DFT results

Q: What does r2SCAN give for a titanium aluminide(010) slab [Pmma, #51] (slab thickness = 9.7 Å)?
A: The surface energy σ is 1.65 J m⁻².

Task: estimate the PBEsol result for TiFe2Si [Fm-3m].
Answer: bulk modulus 251 GPa

Task: estimate the GAM result for Ag2SnS2Te [Cmc21].
Answer: electron effective mass 0.12 mₑ

Q: What does PBEsol+U give for Fe$_2$RuBa$_3$O$_9$ [P$\bar{3}$m1, #164]?
A: The calculated band gap is 0.00 eV.